hexagonal AlB₂ (aluminum boride) in P6/mmm, face: (0 0 1), rich: Al by r2SCAN+rVV10 → surface energy of the lowest termination of (001) at the Al-rich limit 1.32 J/m²
orthorhombic ThNbGe₂ (thorium niobium germanide) in Pnma, (010) surface plane by r2SCAN+rVV10 → work function 3.57 eV
cubic Laves phase CaPt₂ by r2SCAN+rVV10 → bulk modulus 155 GPa
tetragonal intermetallic TaIr₃Al₂ in P4/mmm by r2SCAN meta-GGA → bulk modulus 270 GPa